Formula	Symmetry	Case	experiment	Theory	Remark	Result
Th3P4-type La3S4	-	-	resistivity 350 μΩ cm (cubic, 300 K)	phonons alone in r²SCAN, at 300 K	-	electron mean free path at room temperature 0.8 nm; phonon contribution to the electrical resistivity at room temperature 356.55 micro-ohm cm
LaNi2P2 (lanthanum nickel phosphide)	I4/mmm	-	-	PBEsol	-	mean linear thermal expansion coefficient at room temperature (full QHA, PBEsol) 17.3 ppm/K; absolute ratio of negative- to positive-Grüneisen mode contributions to thermal expansion at room temperature (PBEsol) 0.00 %
intermetallic ThFe4Al8	I4/mmm	(100)-oriented surface	-	r2SCAN	-	surface formation energy 1.63 J/m^2
Cu7S4 (copper sulfide)	Pnma	-	-	r2SCAN	-	shear modulus G 18 GPa; Young's modulus of elasticity 50 GPa
CaPb3Te4 (calcium lead telluride)	R-3m	-	-	r²SCAN+rVV10	-	E_form -0.83 eV/atom
Mg3CaGeN4	Cm	-	-	r2SCAN	-	calculated smallest direct band-gap energy E_g,dir 1.62 eV
ZrSnSe4 (zirconium tin selenide)	P-3m1	temperature: 300	-	r²SCAN+rVV10	-	κ_L along c at room temperature (r2SCAN-BTE) 1.33 W/(m K)
Sc5Pd4Si6 (scandium palladium silicide)	Immm	-	-	r2SCAN	-	λ⟨ω²⟩ (r2SCAN, with any SOC correction) 161 meV²; logarithmic moment ω_log of the Eliashberg spectral function at the r2SCAN level, after any spin-orbit correction 23.0 meV
Ag2MgSnS4	P-42m	-	-	r²SCAN with the gap of HSE06, with independent particles	-	film k at 365 nm 0.42; thin-film refractive index (n) at λ = 365 nm 2.48
Ag2GeSeS2	Cmc21	-	-	ensemble Monte Carlo (on r²SCAN's valleys corrected by HSE06)	-	percentage fall in electron velocity from its maximum on doubling the field 28 %; peak drift velocity v_p of electrons 1.535 10⁷ cm/s; field required for 90% of maximum electron velocity 19 kV/cm; Monte Carlo electron mobility along the field 1000 cm²/Vs; field E_p at the maximum of the electron velocity-field characteristic 28 kV/cm; ensemble-averaged electron energy at a field strength of 100 kV/cm 0.562 eV
RbCrSnS4	Pm	-	-	derived from Berry phases for the Born charges (r²SCAN+rVV10)	-	average Born effective charge of Sn 3.71 e
NdNiBr	P-3m1	-	-	HSE06	4f levels left out	calculated band gap 0.38 eV
pyrochlore Sn2Tm2O7	-	(211)-oriented surface	-	r2SCAN	may be polar	surface formation energy 1.96 J/m^2
orthorhombic VCrO4	-	-	-	HSE06	without scattering by spins	κ_ph(300 K) along a from HSE06 Boltzmann transport calculations 29.93 W/(m K); lattice thermal conductivity κ_b at room temperature from HSE06 BTE calculations 26.75 W/(m K); κ_L along c at room temperature (HSE06, phonon BTE) 28.39 W/(m K); κ_L,avg (300 K, isotopically pure, BTE, HSE06) 28.51 W/(m K); largest eigenvalue of the κ_l tensor at room temperature (HSE06 + BTE) 29.93 W/(m K)
intermetallic Y2In	P63/mmc	(11-20)-oriented surface	-	r²SCAN+rVV10	-	work function φ 3.44 eV
intermetallic RhZn	Pm-3m	-	-	r2SCAN	-	E_form -0.43 eV/atom
YGa3	Pm-3m	-	-	r2SCAN	-	mass density 6.45 g/cm³; decomposition energy ΔE_d (compound minus competing phases) 53 meV per atom; cohesive energy E_c 3.70 eV/atom; DOS at the Fermi level 0.43 per eV per atom
chalcopyrite CuAlS2	I-42d	-	-	r2SCAN	-	r2SCAN-BTE phonon thermal conductivity at room temperature, maximised over all directions 7.13 W/(m K)
zincblende AlAs	-	-	-	PBEsol, with HSE06's band energies	-	relative contribution of acoustic modes to the resistivity of holes, to the nearest 5% 25 %; momentum relaxation time τ_m for holes 67 fs; mobility of holes along the most favourable axis, computed using full matrix elements 200 cm²/Vs; thermopower magnitude at a hole density of 10¹⁸ cm⁻³ from the same model 420 μV K⁻¹; hole DOS effective mass from the HSE06 band structure 0.91 m0; weighted hole mobility μ(m*_DOS/m_e)^(3/2) 180 cm²/Vs
Sc5SbSe4	Immm	-	-	r²SCAN+rVV10	-	ω_p,min over all directions 3.98 eV; maximum plasma frequency over all directions 5.21 eV; a-axis plasma frequency 4.51 eV; b-axis plasma energy ħω_p 5.21 eV; ħω_p,c 3.98 eV; r.m.s. velocity on the Fermi surface 5.53 10⁵ m/s
NaNbO8P2	P21/c	(001)-oriented surface	-	r2SCAN	-	VBM depth below vacuum 7.48 eV
Sc8As4S3	C2/m	-	-	r²SCAN, harmonic	-	frequency of the lowest-lying optic mode at the Brillouin-zone centre (r²SCAN, imaginary taken as negative) 107 cm⁻¹; frequency of the top phonon branch at Γ at the r2SCAN level, ignoring LO-TO splitting 300 cm⁻¹; min. cell-doubling phonon freq. (r2SCAN, imaginary as negative) 74 cm⁻¹; frequency of the leading phonon instability in r²SCAN (negative, 0 if no mode is unstable) 0 cm⁻¹; maximum phonon energy ħω_max (r²SCAN) 300 cm⁻¹; r2SCAN phonon frequency averaged over all modes 202 cm⁻¹
Ta2Cr2C3 (tantalum chromium carbide)	R-3m	-	-	r2SCAN	-	principal plasma energy ratio ħω_p,mid/ħω_p,max 1; flat-surface solar absorptance 40 %; visible light transmission (VLT) at 200 nm film thickness 0.00 %; plasmonic quality factor −ε_1/ε_2 at 555 nm 0.29; 555 nm reflectivity 61 %; 555 nm reflectivity contrast between light polarizations 1 points
Cu3InTe4 (copper indium telluride)	P-4m2	(111)-oriented surface	-	r2SCAN	-	work function φ 4.93 eV